Calculated properties

With r²SCAN+D3(BJ)-ATM, we obtain for orthorhombic ZnSiN2 (Pna21) a V/N of 10.2 A^3/atom.